DFT results

According to hybrid DFT (HSE06), Zn on C's site in C (Fd-3m) (charge -2) (remark: from a small supercell, whose images affect the defect strongly) has a distance between Zn and its 4 nearest C neighbours of 1.78 Å and a longitudinal force constant ΦL(Zn–C) for the 4 C atoms nearest to Zn of 23.9 eV/Å².